DFT results

compound	space group	functional	bulk modulus [GPa]
CeCuSnH	P-3m1, trigonal	PBE	76
TaSi	Cmmm, orthorhombic	PBEsol	193